DFT results

Q: What does PBEsol give for a neutral Zr vacancy (17-fold site) in Zr5BSn3 in P63/mcm, no. 193 (36-atom cell, from the pure elements)?
A: The ΔE_f is 4.58 eV.